Calculated properties

[SOGGA] Sc4Co6InGa intermetallic (P-3m1) (remark: doubtful): net magnetic moment μ = 0.1 Bohr magnetons per atom
[HSE06] scandium iron germanide (ScFeGe) (I4/mmm), (100) surface, t_film = 7.8 Å: net magnetic moment μ = 0.7 Bohr magnetons per atom